Calculated properties

KSrSb [P4/nmm] by AM05 => atomic volume 43 A^3/atom
PF3 [Ama2], +0.75% biaxial strain in the (100) plane by rev-vdW-DF2 => E(ε) − E(0) -0.310 meV atom⁻¹, average in-plane stress (σ<sub>xx</sub> + σ<sub>yy</sub>)/2 (tensile > 0) 0.131 GPa
alpha-Mg2V2O7 [P21/c] by r2SCANh => calculated E<sub>gap</sub> 4.5 eV
Ta<sub>4</sub>HfW<sub>5</sub> [P4/mmm] by r²SCAN => crystallographic density D<sub>x</sub> 17.70 g/cm^3, mean nearest-neighbour distance 2.796 Å, unit-cell parameter a 3.237 Å, c-axis lattice parameter 16.31 Å, mean bond length between the Hf site and its 8 nearest neighbours 2.885 Å
FeSbO<sub>4</sub> [I4<sub>1</sub>md], under biaxial strain of -1.2% in the (001) plane by PET-OMat-S (machine-learned potential) => E(ε) − E(0) 3.018 meV atom⁻¹, average in-plane stress (σ<sub>xx</sub> + σ<sub>yy</sub>)/2 (tensile > 0) -3.608 GPa
Sr<sub>2</sub>Ca<sub>2</sub>Sb<sub>2</sub>S [I4/mmm] by HSE => effective mass of electrons 0.28 mₑ
As<sub>2</sub>S<sub>2</sub>Se [R3m] by rev-vdW-DF2 => effective mass of electrons 0.19 mₑ
Y<sub>6</sub>In<sub>3</sub>O<sub>2</sub> [I4/mmm], under biaxial strain of +2.4% in the (001) plane, other dimensions fixed by GGA-PBEsol => mean density of states in a window of roughly ±0.4 eV centred on E<sub>F</sub> 0.548 states/eV per atom, E(ε) − E(0) 13.47 meV atom⁻¹, average in-plane stress (σ<sub>xx</sub> + σ<sub>yy</sub>)/2 (tensile > 0) 3.611 GPa
Ba<sub>2</sub>SrRuS<sub>6</sub> [R-3] by GGA-PBEsol => crystallographic density D<sub>x</sub> 4.366 g/cm^3, mean nearest-neighbour distance 2.550 Å, unit-cell parameter a 7.403 Å, c-axis lattice parameter 15.76 Å, avg. 1NN shell distance (S site) 2.346 Å
MgTiHgGa [Pmmm] by DFT-LDA => mean density of states in a window of roughly ±0.2 eV centred on E<sub>F</sub> 0.446 states/eV per atom, avg. Fermi velocity v<sub>F</sub> 4.361 10⁵ m/s
Ni<sub>2</sub>CoAl<sub>3</sub> [P4/mmm] by GGA-PBEsol => formation enthalpy -0.7 eV/atom
InAl<sub>5</sub>P<sub>2</sub>As<sub>4</sub> [P3m1], under an applied pressure of 0.5 GPa by HSE => volumetric change -0.638 %
CrPd<sub>5</sub>Te [P4/mmm], under an applied pressure of 4 GPa by GGA-PBEsol => mean density of states in a window of roughly ±0.4 eV centred on E<sub>F</sub> 0.768 states/eV per atom, largest local magnetic moment (spin contribution) 3.182 μ_B
HfTi<sub>2</sub>O<sub>6</sub> [C2/m] by r²SCAN => orientationally averaged effective hole mass (harmonic average) 1.097 mₑ
ordered Ge<sub>1.25</sub>Si<sub>1.75</sub>C [Pm], -1% uniaxial strain parallel to [001] by GGA-PBEsol => mean density of states in a window of roughly ±0.4 eV centred on E<sub>F</sub> 0.110 states/eV per atom, E(ε) − E(0) 0.828 meV atom⁻¹, uniaxial stress (tension positive) -1.590 GPa
B6NAs5 [Pmm2] by RPA@r2SCAN => formation enthalpy -0.1 eV/atom
C<sub>2</sub>N<sub>2</sub>S<sub>2</sub>Se [Pnma] by N12 => calculated direct gap E<sub>g</sub>,dir 2.318 eV
Ta2ReS3Se3 [Cm, no. 8] by SOGGA (remark: doubtful: it includes the strain energy of another functional's geometry) => formation enthalpy -0.9 eV/atom
In3Ga3Al4P6As4 [Cm] by PET-OMat-S (machine-learned potential) => Voigt–Reuss–Hill shear modulus 37.95 GPa, Young's modulus (Voigt–Reuss–Hill average) 95.52 GPa, Poisson's ratio (Voigt–Reuss–Hill average) 0.258, empirically predicted hardness H<sub>V</sub> 5.731 GPa, longitudinal sound velocity v<sub>l</sub> (polycrystalline) 5.364 km/s, polycrystalline transverse sound velocity 3.062 km/s
3C-AlN by GGA-PBEsol => effective mass of electrons 0.37 mₑ
HfO<sub>3</sub> [Cmcm], under biaxial strain of +1% in the (010) plane by MS0 => strong-absorption edge at α = 10 × 10⁴ cm⁻¹ 6.371 eV, spectral reflectance at 589 nm 11.48 %, RI at 589 nm 2.025, Im(ñ) at 589 nm 0.000, RI at 193 nm 2.670, Im(ñ) at 193 nm 0.165
CuMnGaS<sub>3</sub> [P1], ferromagnetic alignment by mBEEF => magnetization M 0.8 μB/atom
RhCo3 [P-6m2], -1% uniaxial strain along [0001] by DFT-LDA => mean density of states in a window of roughly ±0.2 eV centred on E<sub>F</sub> 1.351 states/eV per atom, avg. Fermi velocity v<sub>F</sub> 2.512 10⁵ m/s, spin polarization near the Fermi level 1.20 %, largest local magnetic moment (spin contribution) 1.623 μ_B
MgLa2O4 [Cmce] by MS1 => atomic volume 14 A^3/atom